a Si vacancy near the interface of pseudomorphic Si0.5Ge0.5 on Si(001) (3.4 Å into the Si from interface 1, at a site bonded to 4 Si) was studied in DFT (r2SCAN) (remark: one site in one model; shallow levels aren't counted; the defect moves or rebonds away from this site), where its stable charge state q at EF = EV (Si0.5Ge0.5) equals 0.00 e and its stable charge state at the CBM of Si0.5Ge0.5 equals -2 e.

A Si dangling bond (backed by two Si and one Ge, a centre of the Pb family) with B in place of the Si near the interface of SiO2 on biaxially strained Si0.5Ge0.5(001) (in-plane lattice constant of Si) (distance from interface 1 into the Si0.5Ge0.5: 0.9 Å) was studied in DFT (r2SCAN) (remark: one site in one model; shallow levels aren't counted), where its stable charge state q at EF = EV (Si0.5Ge0.5) equals 0.00 e and its stable charge state at the CBM of Si0.5Ge0.5 equals -1 e.